Simulation summary

At the r²SCAN level, LaMnN2 [Pmmn] shows an energy above hull of 0.0 meV/atom, a cohesive energy of 5.33 eV/atom and a density of 6.86 g/cm³.

According to r2SCAN+rVV10, C8H10F3N3O3 [P-1] has a hole mass (at 12° from c) of 1.4 m_e and a hole mass (at 16° from the normal to the bc plane) of 3.5 m_e.

According to r2SCAN+rVV10, BiSeAt [P3m1] has a distance to the next valence band of 0.26 eV.

At the r²SCAN level, Rh5CuAl4 [P4/mmm] shows a resistivity times mean free path along worst axis of 33.2 ×10⁻¹⁶ Ω m².